DFT results

Calculations on Li on Mg's site next to N on O's site in MgO [Fm-3m] (charge +1, spin 1/2, about C1 symmetry, nucleus: Mg with 5 O at 2.04 to 2.12 Å and 1 N at 2.32 Å, 2.32 Å from the atom with the most spin, mean of 2 alike) with HSE06 (remark: this charge is never the stable one; the isotropic part lacks core polarization) yield a magnesium-25 hyperfine interaction along the principal axis of weakest coupling of -1.16 MHz, a ²⁵Mg HFC principal component A_ii (middle in magnitude) of -1.22 MHz and a principal value of A(²⁵Mg) with the greatest magnitude of -4.53 MHz. Calculations on the (Mg_Ga–Ga_i) defect complex in β-gallium(III) oxide (charge +1, spin 1/2, on the Ga site with 6 O at a mean 2.00 Å, about C1 symmetry, nucleus: Mg with 6 O at 2.01 to 2.17 Å, part of the defect, 3.22 Å from the atom with the most spin) with HSE06 (remark: this charge is never the stable one; the isotropic part lacks core polarization) yield a magnesium-25 hyperfine interaction along the principal axis of weakest coupling of 0.12 MHz, a ²⁵Mg HFC principal component A_ii (middle in magnitude) of -0.12 MHz and a principal value of A(²⁵Mg) with the greatest magnitude of 0.20 MHz. With HSE06, we obtain for C on Si's site next to Mg on Si's site in 4H-SiC [P63mc] (4H polytype, charge 0, spin 1, on the hexagonal site of Si and the quasi-cubic site of Si, about C1 symmetry, nucleus: Mg with 4 C at 2.09 to 2.21 Å, part of the defect, 3.12 Å from the atom with the most spin) (remark: the ground state is unsure; the isotropic part lacks core polarization) a magnesium-25 hyperfine interaction along the principal axis of weakest coupling of 1.81 MHz, a ²⁵Mg HFC principal component A_ii (middle in magnitude) of 6.13 MHz and a principal value of A(²⁵Mg) with the greatest magnitude of 6.49 MHz.